DFT results

Within a fit to the RPA's screening (on r²SCAN's bands), CaY₂Se₄ in I-42d is found to have a range-separation parameter of 1.29 Å⁻¹.